Computed values

Within HSE06 hybrid DFT, the (0001) facet of EuOF (europium oxyfluoride) in No. 166 (6.4 Å film) is found to have a largest local magnetic moment (spin contribution) of 5.916 μB.

The (112̄0) facet of PbMn₂Cl₆ in No. 162 (12.9 Å film) was studied in r²SCAN+rVV10 (remark: doubtful: the result may have an error that comes from the set-up or the analysis), where its largest local magnetic moment (spin contribution) equals 4.547 μB.

The (001) facet of K₂RuBr₆ in No. 12 (11.8 Å film) was studied in r2SCAN meta-GGA, where its largest local magnetic moment (spin contribution) equals 1.509 μB.

Experimentally, CuSO4 (Pnma) has an ordered moment of 0.83 μB (for Cu, 4.2 K). CuSO4 in P21/m was studied in HLE17 (remark: not the ground state), where its largest local magnetic moment (spin contribution) equals 0.555 μB.